one Nb adatom on free-standing monolayer h-BN with a four-atom hole (one N and its three neighbours) whose 6 rim atoms each carry one H by RPBE on r²SCAN+rVV10 geometries (remark: not checked against measurements; a trap on the path costs more to leave; assumes that the spin changes freely) -> barrier to pass through the sheet from where it lands 0.93 eV
single W atom adsorbed on a free-standing 1H-MoS$_{2}$ monolayer containing one substitutional Nb at one Mo site by HSE06+rVV10 on r²SCAN+rVV10 geometries (remark: not checked against measurements; the path crosses beside the opening; a trap on the path costs more to leave; assumes that the spin changes freely) -> barrier to pass through the sheet from where it lands 1.52 eV